First-principles data

Crystal  Space group  Case  Theory  Remark  Result
adsorbate-free Si(001)-(2×1)  -  reaction GeH4(g) → GeH3* + H* (dissociative adsorption) at the two atoms of one dimer (bare Si and bare Si), slab model with a 2.36 nm² lateral cell  HSE06-D3(BJ)//r²SCAN+rVV10  r2SCAN+rVV10 missed its lab check on barriers  ΔE‡ (from the adsorbed state) 0.33 eV; ΔE_TS with reactants at infinite separation as reference -0.21 eV; reverse activation energy 2.20 eV
wurtzite CdS  P63mc  Cl on S's site, with the pure elements as reservoirs  rev-vdW-DF2 with HSE06 band edges  not checked against measurements  defect formation energy at mid-gap -0.77 eV; most stable charge state with the Fermi level at midgap 1 e
Sn replacing a host Nb atom at the 180° domain wall lying in the (11-20) plane of ferroelectric LiNbO3 (R3c)  -  Y-type wall, q = -1, defect at (0.5, 0.5, 0.5) in the rhombohedral cell of the paraelectric parent, 82 Å² of wall per defect  r²SCAN on r²SCAN+rVV10 geometries  not checked against measurements  DW migration barrier, defect-free, same wall area 0.214 eV
cubic Ge  Fd-3m  relaxed [111] tensile loading at a fixed hydrostatic pressure of 8 GPa, with the pressurized crystal as the stress and strain reference  DFT (r2SCAN)  not checked against measurements  ideal tensile strength (first maximum of the true stress) 21.5 GPa; engineering tensile strain at peak stress 20 %
amorphous InGaZnO4  -  Zn atom (bonded to 4 O; 3.00 Å from the defect) at an O vacancy holding one H (charge +1; as H on metal; the missing O was bonded to 3 In; nearest metals In at 2.0 Å, In at 2.1 Å, In at 2.3 Å, Zn at 3.1 Å and In at 3.1 Å)  DFT (r2SCAN)  such values missed their lab check; a learned potential made the glass  ⁶⁷Zn quadrupolar coupling constant C_Q 27.5 MHz; η_Q 0.53
α-cristobalite SiO2(101) with 4.9 Q3 silanols (single Si-OH) per nm²  -  reaction O-Zr(NMe2)3* + H2O + H2O → O-Zr(NMe2)2(OH)* + HNMe2 + H2O (co-reactant's ligand exchange; following O-H* + Zr(NMe2)4 → O-Zr(NMe2)3* + HNMe2; the grafted Zr is bonded to one O and one OH of the surface), slab model with a 1.63 nm² lateral cell  r²SCAN+rVV10  -  ν_i(TS), lower bound 863 1/cm
SiCl2SiCl3 adsorbed on Si-terminated tetragonal MoSi2(112) precovered with 3.2 CH per nm²  -  slab area 1.24 × 10⁻¹⁴ cm² per cell  r²SCAN+rVV10//rev-vdW-DF2  the same calculation in rev-vdW-DF2 missed its lab check on clean surfaces  E_f [HCl(g)/SiH4(g)/H2(g) reference] -5.71 eV; ΔΔE_ads vs. clean surface (positive = weaker binding) -0.18 eV
bare Mo(110)  -  Ga atom (bonded to 3 C, and to 3 Mo of the surface) of intact adsorbed GaEt3, coverage 0.89 per nm²  r²SCAN ΔSCF on r²SCAN+rVV10 geometries  not checked against measurements; at best metastable, as a reacted form is lower  core-level Ga 2p3/2 binding-energy shift (relative to Ga bonded to 3 C in gaseous GaEt3, after adding the adsorbate-free surface's work function) -2.12 eV; initial-state part of the Ga 2p3/2 shift (relative to Ga bonded to 3 C in gaseous GaEt3, after adding the adsorbate-free surface's work function) 0.83 eV; final-state (screening) part of the Ga 2p3/2 shift (relative to Ga bonded to 3 C in gaseous GaEt3, after adding the adsorbate-free surface's work function) -2.95 eV
tetragonal (P42/nmc) HfO2 with Al on 6.25% of the cation sites, Y on 6.25% of the cation sites and compensating vacancies on 3.12% of the O sites  -  stress-free, one quasi-random Hf28Al2Y2O62 cell  r²SCAN+rVV10  the tetragonal cell is distorted, and is tetragonal only on average  density 9.752 g/cm^3; effective polar-mode frequency 263 1/cm
gas-phase reaction P(NMe2)3 → PH(NMe2)2 + MeN=CH2  -  -  r²SCAN-D4//PBE0-D3(BJ)  not checked against measurements  reaction enthalpy at 298 K 115.8 kJ mol⁻¹
clean InP(001)-2×4 with mixed dimers  -  neutral S atom on P's site, 2.77 nm² cell  RPBE//r²SCAN+rVV10  r2SCAN+rVV10 missed its lab check; includes a rearrangement of the surface  segregation energy from the seventh atomic layer to the fifth atomic layer (negative if favourable) -0.14 eV
the gas-phase dissociative electron attachment e⁻ + TeH(iPr) → TeH + iPr⁻  -  -  r²SCAN-D4//ωB97X-D3(BJ)  not checked against measurements  thermodynamic threshold energy at 0 K 2.25 eV